Computed values

At the r2SCAN+U level, Cs2SrFe12O20 (Fm-3) shows a modulus of rigidity (G) of 31 GPa and an elastic modulus of 81 GPa.
According to r2SCAN meta-GGA, MgScTi3V3N8 (Cm) has a modulus of rigidity (G) of 187 GPa and an elastic modulus of 449 GPa.
At the r2SCAN+rVV10 level, PbGe3Se4 (Pm-3m) shows a modulus of rigidity (G) of 41 GPa and an elastic modulus of 101 GPa.
At the r2SCAN+U+rVV10 level, MoF4 (Fdd2) shows a modulus of rigidity (G) of 15 GPa and an elastic modulus of 39 GPa.